Computed values

Calculations on the product complex of the gas-phase ligand exchange NbF5 + GeH4 → NbHF4 + GeH3F (singlet) with ωB97X-D3(BJ) yield a germanium–fluorine distance for the bond that the reaction forms of 1.80 Å and a germanium-fluorine bond order from Mayer analysis for the bond that the reaction forms of 0.69.